formula & space group & case & functional & remark & result & experiment \\
\hline
Au2CuSn4 & C2/m, monoclinic & - & r2SCAN & doubtful: the k-mesh, or the interpolation on it, may be too coarse & lattice parameter a 7.713 Å; cell length b 4.479 Å & - \\
(110)-oriented TaNiAl2 surface & P4/mmm, tetragonal & 8.0 Å film & HSE03+SOC & - & DOS near EF (about ±0.2 eV) 0.419 states/eV per atom & - \\
AuOCl & R-3 & P substituting for O, 1 in 12 & PBEsol+D3 & - & theoretical largest eigenvalue gap in the neighborhood of the Fermi level 0.269 eV; theoretical gap between the highest occupied and lowest unoccupied levels 0.269 eV & - \\
(110)-oriented ScRuIn surface & I4mm, tetragonal & 11.8 Å film & r2SCAN+D3(BJ) & - & theoretical VBM–CBM gap 0.00 eV & - \\
(110)-oriented Ti3TaRu2 surface & P4/mmm, tetragonal & 8.6 Å film & SOGGA & - & DOS near EF (about ±0.2 eV) 0.777 states/eV per atom & - \\
Ag2CdI4 & I-42m & (101) surface, 11.3 Å film & PET-MAD-S 1.6 (machine-learned potential) & - & surface formation energy 0.11 J m⁻² & - \\
Hf4SnAsN2 & P-6m2, hexagonal & neutral Hf-site vacancy (site 2 of 2), 32-atom cell & HLE17 & doubtful & DOS near EF (about ±0.4 eV) 0.365 states/eV per atom & - \\
LaZnAl & C2/m & neutral C interstitial, 24-atom cell, from the pure elements & TM & doubtful: it includes the strain energy of another functional's geometry & formation energy E_f 0.91 eV & - \\
LaYPd2 & P4/mmm, tetragonal & Pd-site Pt, 1 in 16 & HSE12 & - & DOS near EF (about ±0.4 eV) 0.576 states/eV per atom & - \\
Mg4ZnSTe4 & P1 & - & r2SCAN & - & ρ 3.882 g/cm^3; average nearest-neighbor distance 2.575 Å; lattice parameter a 6.229 Å; cell length b 7.582 Å; lattice parameter c 7.635 Å; average distance between Te and its 4 nearest neighbours 2.764 Å & - \\
(100)-oriented AgPS surface & Pnma, orthorhombic & 5.9 Å film & HISS & doubtful: it includes the strain energy of another functional's geometry & surface formation energy 0.23 J m⁻² & - \\
Mg4AgIn5 & - & thin (110)-oriented layer, about 9 Å thick & TM & - & work function Φ 4.02 eV & - \\
CaSnZnCdO4 & Pm, monoclinic & - & LDA & - & CBM effective mass 0.38 m_e & - \\
UCo3 & R-3m, rhombohedral & - & SG4 & - & DOS near EF (about ±0.4 eV) 1.588 states/eV per atom & - \\
NbNiCuAl & F-43m & neutral Al-on-Nb antisite, 32-atom cell & HSE06 & - & DOS near EF (about ±0.4 eV) 0.315 states/eV per atom & - \\
BaPdGe2 & R-3m & neutral Ge vacancy, 52-atom cell & r2SCAN+SOC & - & DOS near EF (about ±0.4 eV) 0.339 states/eV per atom & - \\
Sr3Rh2Cu & R-3c, rhombohedral & neutral Sr-site vacancy, 24-atom cell, from the pure elements & PBEsol & - & formation energy E_f 2.35 eV & - \\
(10-10)-oriented Ti3Pd4In2 surface & P-3m1, trigonal & 7.7 Å film & PBEsol+SOC & - & theoretical VBM–CBM gap 0.00 eV & - \\
Na2PdCl6 & - & neutral Na-on-Pd antisite in a sheet, 36-atom cell & PBEsol & - & net spin magnetisation per cell 3 μB; maximum local spin moment 0.338 μB & - \\
(110)-oriented Hf2NbCN2 surface & I4mm, tetragonal & 6.7 Å film & rMS-RPBEl & doubtful: it includes the strain energy of another functional's geometry & surface formation energy 1.40 J m⁻² & - \\
Ca5P8 & C2/m & - & PBEsol & - & theoretical largest eigenvalue gap in the neighborhood of the Fermi level 0.967 eV; theoretical gap between the highest occupied and lowest unoccupied levels 0.967 eV & - \\
CaMnSb2 & P4/nmm, tetragonal & - & MACE-MPA-0 (machine-learned potential) & not the ground state & formation enthalpy -0.43 eV atom⁻¹ & - \\
Au2Cu4Sn5Bi & P3m1, trigonal & neutral Au-site vacancy (site 1 of 2), 36-atom cell & r2SCAN & - & average nearest-neighbor outward relaxation at the defect site -0.113 Å; largest displacement of a host atom 0.129 Å & - \\
ZnTe & F-43m & W substituting for Zn, 1 in 16 & r2SCAN & - & theoretical largest eigenvalue gap in the neighborhood of the Fermi level 1.163 eV; theoretical gap between the highest occupied and lowest unoccupied levels 0.759 eV & undoped ZnTe (sphalerite, F-43m): band gap 2.2 eV \\
Zr2TiO6 & P42/mnm & (101) surface, 8.5 Å film & OFR2 & - & theoretical direct band gap 3.961 eV & - \\
(110)-oriented CoAg3Zn4 surface & P4/mmm, tetragonal & 8.0 Å film & PBEsol & - & DOS near EF (about ±0.2 eV) 0.576 states/eV per atom; maximum local spin moment 1.107 μB & - \\
TiFeCuAl & F-43m & - & r2SCAN & doubtful: it includes the strain energy of another functional's geometry & formation enthalpy -0.21 eV atom⁻¹ & - \\
ZrSnSe4 & P2/c, monoclinic & - & vdW-DF2 & - & mean atomic volume 29.7 Å³/atom & - \\
IrPdGe2 & Pmn21, orthorhombic & - & PBEsol & - & DOS near EF (about ±0.4 eV) 0.236 states/eV per atom; polycrystalline shear modulus in the Voigt-Reuss-Hill approximation 78.86 GPa; E_VRH 205.8 GPa; Poisson's ratio (Voigt–Reuss–Hill average) 0.305; aggregate compressional wave velocity VP 4.866 km s⁻¹; vt (polycrystal) 2.579 km s⁻¹ & - \\
Ti4Ir27Rh & Cmmm & - & r2SCAN & - & DOS near EF (about ±0.4 eV) 0.708 states/eV per atom & - \\
TaNb2 & - & thin (001)-oriented layer, about 10 Å thick & LDA & - & DOS near EF (about ±0.2 eV) 1.062 states/eV per atom & - \\
(11-20)-oriented FrZnBi surface & P-6m2, hexagonal & 7.0 Å film & r2SCAN & - & electron affinity (EA) 2.61 eV & - \\